{"compound": "ordered Ga0.5Al0.5Sb", "space_group": "R3m", "method": "r2SCAN with independent particles and HSE06's gap, where absorption reaches 1 per μm", "photon energy at which the absorption coefficient reaches 1 μm⁻¹ [eV]": 1.07}
{"compound": "potassium pentasulfide", "space_group": "P212121", "method": "r2SCAN+rVV10 with independent particles and HSE06's gap, where absorption reaches 1 per μm", "remark": "by direct transitions alone, 0.13 eV above the indirect gap", "photon energy at which the absorption coefficient reaches 1 μm⁻¹ [eV]": 2.81}
{"compound": "KGeSiH", "space_group": "P-3m1", "method": "r2SCAN with independent particles and r2SCAN's gap, where absorption reaches 1 per μm", "photon energy at which the absorption coefficient reaches 1 μm⁻¹ [eV]": 1.89}
{"compound": "Ca2ZnH6", "space_group": "Fm-3m", "method": "r2SCAN with independent particles and r2SCAN's gap, where absorption reaches 1 per μm", "photon energy at which the absorption coefficient reaches 1 μm⁻¹ [eV]": 2.06}
{"compound": "Mg2TaN3", "space_group": "C2/c", "method": "r2SCAN with independent particles and HSE06's gap, where absorption reaches 1 per μm", "remark": "by direct transitions alone, 1.14 eV above the indirect gap", "photon energy at which the absorption coefficient reaches 1 μm⁻¹ [eV]": 2.75}
{"compound": "Li2SiAs2", "space_group": "I-42d", "method": "an independent-particle absorption spectrum (r2SCAN+rVV10, shifted to HSE06's gap)", "photon energy at which the absorption coefficient reaches 1 μm⁻¹ [eV]": 2.55, "IPA optical dielectric constant": 8.83, "polarization anisotropy of the absorption onset [eV]": 0.17, "theoretical blueshift of the optical absorption onset from the electronic band gap [eV]": 0.64}
{"compound": "thorium nitride chloride", "space_group": "P4/nmm", "method": "an independent-particle absorption spectrum (r2SCAN+D4, shifted to HSE06's gap)", "remark": "by direct transitions alone, 1.04 eV above the indirect gap", "photon energy at which the absorption coefficient reaches 1 μm⁻¹ [eV]": 4.61}
{"compound": "rubidium germanium iodide", "space_group": "R3c", "method": "r2SCAN+rVV10 with independent particles and HSE06's gap, where absorption reaches 1 per μm", "photon energy at which the absorption coefficient reaches 1 μm⁻¹ [eV]": 1.41}
{"compound": "Ba2SiH6", "space_group": "P3m1", "method": "r2SCAN with independent particles and r2SCAN's gap, where absorption reaches 1 per μm", "remark": "by direct transitions alone, 1.10 eV above the indirect gap", "photon energy at which the absorption coefficient reaches 1 μm⁻¹ [eV]": 2.79}
{"compound": "Na5HfAs3", "space_group": "P21/c", "method": "an independent-particle absorption spectrum (r2SCAN, shifted to HSE06's gap)", "remark": "by direct transitions alone, 0.20 eV above the indirect gap", "photon energy at which the absorption coefficient reaches 1 μm⁻¹ [eV]": 1.77}
{"compound": "monoclinic germanium phosphide", "space_group": "C2/m", "method": "r2SCAN+rVV10 with independent particles and G0W0's gap, where absorption reaches 1 per μm", "remark": "by direct transitions alone, 0.48 eV above the indirect gap", "photon energy at which the absorption coefficient reaches 1 μm⁻¹ [eV]": 1.70}
{"compound": "Rb3PdC2F", "space_group": "P4/mmm", "method": "r2SCAN+rVV10 with independent particles and HSE06's gap, where absorption reaches 1 per μm", "remark": "by direct transitions alone, 0.25 eV above the indirect gap", "photon energy at which the absorption coefficient reaches 1 μm⁻¹ [eV]": 2.19}
{"compound": "CsBrF", "space_group": "I4/mmm", "system": "gap: HSE06, wavelength: 589, thickness: 500", "method": "r2SCAN with independent particles and HSE06's gap, where absorption reaches 1 per μm", "remark": "by direct transitions alone, 0.37 eV above the indirect gap", "photon energy at which the absorption coefficient reaches 1 μm⁻¹ [eV]": 4.22}
{"compound": "ScTeCl", "space_group": "Pmmn", "method": "an independent-particle absorption spectrum (r2SCAN+D4, shifted to HSE06's gap)", "remark": "by direct transitions alone, 0.55 eV above the indirect gap", "photon energy at which the absorption coefficient reaches 1 μm⁻¹ [eV]": 1.67}
{"compound": "Cu2ZrBr6", "space_group": "Cm", "method": "r2SCAN+rVV10 with independent particles and HSE06's gap, where absorption reaches 1 per μm", "remark": "by direct transitions alone, 0.09 eV above the indirect gap", "photon energy at which the absorption coefficient reaches 1 μm⁻¹ [eV]": 3.07}
{"compound": "CdGeS3", "space_group": "I-42d", "method": "r2SCAN with independent particles and HSE06's gap, where absorption reaches 1 per μm", "remark": "by direct transitions alone, 0.12 eV above the indirect gap", "photon energy at which the absorption coefficient reaches 1 μm⁻¹ [eV]": 3.25}
{"compound": "CsRbBr6", "space_group": "P21", "method": "r2SCAN with independent particles and HSE06's gap, where absorption reaches 1 per μm", "photon energy at which the absorption coefficient reaches 1 μm⁻¹ [eV]": 3.08}
{"compound": "Ag2BeGeTe4", "space_group": "I-4", "system": "gap: HSE06, wavelength: 589, thickness: 500", "method": "r2SCAN+rVV10 with independent particles and HSE06's gap, where absorption reaches 1 per μm", "remark": "by direct transitions alone, 0.35 eV above the indirect gap", "photon energy at which the absorption coefficient reaches 1 μm⁻¹ [eV]": 1.36}
{"compound": "Ca4Hg3Zn4F18", "space_group": "P-1", "method": "r2SCAN with independent particles and HSE06's gap, where absorption reaches 1 per μm", "remark": "by direct transitions alone, 0.30 eV above the indirect gap", "photon energy at which the absorption coefficient reaches 1 μm⁻¹ [eV]": 3.43}
{"compound": "Na2PdSe2", "space_group": "Cmc21", "system": "gap: own, wavelength: 2000, thickness: 500", "method": "r2SCAN with independent particles and r2SCAN's gap, where absorption reaches 1 per μm", "remark": "by direct transitions alone, 0.51 eV above the indirect gap", "photon energy at which the absorption coefficient reaches 1 μm⁻¹ [eV]": 1.43}
{"compound": "antimonyl iodide", "space_group": "P21", "method": "an independent-particle absorption spectrum (r2SCAN, shifted to HSE06's gap)", "photon energy at which the absorption coefficient reaches 1 μm⁻¹ [eV]": 2.29, "IPA optical dielectric constant": 5.28, "polarization anisotropy of the absorption onset [eV]": 1.01, "350 nm birefringence": 0.268, "optical constant n at 350 nm": 2.32, "theoretical blueshift of the optical absorption onset from the electronic band gap [eV]": 0.01}
{"compound": "Li11Ta3O9F4", "space_group": "Cm", "method": "r2SCAN+rVV10 with independent particles and HSE06's gap, where absorption reaches 1 per μm", "remark": "0.42 eV above the gap", "photon energy at which the absorption coefficient reaches 1 μm⁻¹ [eV]": 3.30}
{"compound": "HfSb2O6", "space_group": "P3", "method": "r2SCAN with independent particles and HSE06's gap, where absorption reaches 1 per μm", "photon energy at which the absorption coefficient reaches 1 μm⁻¹ [eV]": 3.14}
{"compound": "K2MgZnP2", "space_group": "Ibam", "method": "r2SCAN+rVV10 with independent particles and r2SCAN+rVV10's gap, where absorption reaches 1 per μm", "remark": "by direct transitions alone, 0.47 eV above the indirect gap", "photon energy at which the absorption coefficient reaches 1 μm⁻¹ [eV]": 2.08}
{"compound": "vacancy-ordered double perovskite cesium hexabromotellurate", "method": "r2SCAN+rVV10 with independent particles and r2SCAN+rVV10's gap, where absorption reaches 1 per μm", "remark": "by direct transitions alone, 0.28 eV above the indirect gap", "photon energy at which the absorption coefficient reaches 1 μm⁻¹ [eV]": 2.38}
{"compound": "SrCa2Mg6N6", "space_group": "P-3m1", "method": "r2SCAN with independent particles and HSE06's gap, where absorption reaches 1 per μm", "remark": "by direct transitions alone, 0.08 eV above the indirect gap", "photon energy at which the absorption coefficient reaches 1 μm⁻¹ [eV]": 3.12}
{"compound": "NaSnI3", "space_group": "R3c", "method": "r2SCAN+rVV10 with independent particles and HSE06's gap, where absorption reaches 1 per μm", "remark": "by direct transitions alone, 0.07 eV above the indirect gap", "photon energy at which the absorption coefficient reaches 1 μm⁻¹ [eV]": 1.96}
{"compound": "LiScIn2Br6", "space_group": "Fm-3m", "method": "r2SCAN+rVV10 with independent particles and HSE06's gap, where absorption reaches 1 per μm", "remark": "by direct transitions alone, 0.21 eV above the indirect gap", "photon energy at which the absorption coefficient reaches 1 μm⁻¹ [eV]": 4.17}
{"compound": "double perovskite Ba2ZnMoO6", "method": "r2SCAN with independent particles and HSE06's gap, where absorption reaches 1 per μm", "remark": "by direct transitions alone, 0.24 eV above the indirect gap", "photon energy at which the absorption coefficient reaches 1 μm⁻¹ [eV]": 3.87}
{"compound": "claudetite II (arsenic(III) oxide)", "method": "r2SCAN with independent particles and G0W0's gap, where absorption reaches 1 per μm", "remark": "by direct transitions alone, 0.19 eV above the indirect gap", "photon energy at which the absorption coefficient reaches 1 μm⁻¹ [eV]": 6.41}
{"compound": "SnBrF", "space_group": "P4/nmm", "method": "r2SCAN with independent particles and HSE06's gap, where absorption reaches 1 per μm", "remark": "by direct transitions alone, 1.21 eV above the indirect gap", "photon energy at which the absorption coefficient reaches 1 μm⁻¹ [eV]": 3.95}
{"compound": "Hg8Sb3O4F15", "space_group": "P-1", "system": "gap: G0W0, wavelength: 589, thickness: 500", "method": "r2SCAN with independent particles and G0W0's gap, where absorption reaches 1 per μm", "remark": "by direct transitions alone, 0.11 eV above the indirect gap", "photon energy at which the absorption coefficient reaches 1 μm⁻¹ [eV]": 4.20}